Computed values

| Formula | Space group | Case | Functional | Result |
|---|---|---|---|---|
| NaCl-type CdSe | - | temperature: 300 | PET-MAD, anharmonic (SCPH), on a structure that the potential relaxed and DFT didn't | static ω_min in the supercell (SCPH, ML potential, T = 300 K) 31 cm⁻¹; SCPH static frequency of the lowest cell-doubling phonon at room temperature with an MLIP 31 cm⁻¹; anharmonicity measure σ including zero-point motion at room temperature from SCPH with a machine-learned potential 0.42; vibrational free energy at room temperature from SCPH with a machine-learned potential -63.1 meV per atom; dynamical stabilization temperature (SCPH, machine-learned potential) 0.0 K; σ^A (300 K, SCPH, MLIP, no zero-point motion) 0.42 |
| ordered Y2Hf0.25Ti0.75SnO7 | P2/m | temperature: 300 | PET-OMAD, anharmonic (SCPH), on a structure that the potential relaxed and DFT didn't | static ω_min in the supercell (SCPH, ML potential, T = 300 K) -27 cm⁻¹; SCPH static frequency of the lowest cell-doubling phonon at room temperature with an MLIP -21 cm⁻¹; static ω(Γ) of the lowest optical mode, if IR-active, at room temperature (SCPH, MLIP) -27 cm⁻¹; anharmonicity measure σ including zero-point motion at room temperature from SCPH with a machine-learned potential 0.27; σ^A (300 K, SCPH, MLIP, no zero-point motion) 0.28 |